Compound; Theory; Remark; Through-plane migration barrier across the sheet from the landing site [eV]
one Zn atom on free-standing graphene with a divacancy rebuilt as three pentagons and three heptagons; HSE06+rVV10 on r2SCAN+rVV10 geometries; not checked against measurements; 5.22